Computed values

wurtzite ZnS in P63mc, +2% biaxial strain in the (0001) plane by PET-MAD-S 1.6 (machine-learned potential) -> lowest optical phonon at the zone centre (negative if imaginary) 70.13 cm⁻¹
AgMgAuSn in F-43m, at 4.5 GPa by DFT (PBEsol) -> lattice constant a 6.615 Å, density 10.28 g/cm³, mean distance to the nearest neighbour 2.864 Å, shortest distance from Sn to its first shell of neighbours 2.864 Å, longest distance from Sn to its first shell of neighbours 2.864 Å, change in volume -4.542 %
TiSnSe₄, 2D sheet by PW91 -> density of states within about 0.2 eV of the Fermi level 0.220 states/eV per atom
1T-HfS2 in P-3m1 by optB88-vdW -> shear modulus (Hill average) 26.76 GPa, Young's modulus (Hill average) 65.69 GPa, elastic constant C11 145.7 GPa, elastic constant C12 28.30 GPa, elastic constant C13 10.26 GPa
FeCo₂Ni in P4/mmm, tetragonal by DFT (PBEsol) -> lattice constant a 2.445 Å, lattice constant c 7.077 Å, density 9.124 g/cm³, mean distance to the nearest neighbour 2.445 Å, shortest distance from Fe to its first shell of neighbours 2.445 Å, longest distance from Fe to its first shell of neighbours 2.493 Å
SnSi4Ge5 in Cm by DFT (PBEsol) (remark: doubtful: the gap is so narrow that the bands may be inverted) -> mean electron mass 0.24 m_e
In₄Ga₂P₃Sb₃ in Cm, monoclinic by LAK (remark: doubtful: the gap is so narrow that the bands may be crossed or inverted) -> calculated band gap 0.14 eV
NbTaRuCo₅ in Pmm2, orthorhombic by DFT (r2SCAN) -> volume 12.2 Å³/atom
ScIn2GaO6 in P-6m2 by DFT (PBE) -> bulk modulus 159 GPa
CdMnS₂ in Cm, monoclinic by PET-OMat-S (machine-learned potential) -> bulk modulus 56 GPa
GaBP₂ in P4̄m2, tetragonal, ordered, space group Pmm2, 33% unlike pairs by DFT (PBE) -> volume 15.9 Å³/atom
RuCoNiAl₆ in P3m1, trigonal by DFT (PBEsol) -> energy of formation -0.31 eV/atom
Co₃AlSnS₂ in R3̄m, rhombohedral by DFT (PBEsol) -> density 6.493 g/cm³, mean distance to the nearest neighbour 2.256 Å, lattice constant a 5.161 Å, lattice constant c 12.86 Å, mean distance from the Al site to its 6 nearest neighbours 2.610 Å
WSSe in P6̄m2, hexagonal by PBE+D3(BJ) -> volume 18.6 Å³/atom
ordered W₀.₅Mo₀.₅S₂ in P6̄m2, hexagonal, under uniaxial strain of -2% in the [112̄0] direction by PET-OMAD-S+D3(BJ) (machine-learned potential) -> energy relative to the unstrained cell 4.878 meV/atom, uniaxial stress, positive in tension -4.885 GPa
Cs₂AuTlI₆ in P4/mmm, tetragonal, 2 GPa by DFT (PBEsol) -> volume 38.3 Å³/atom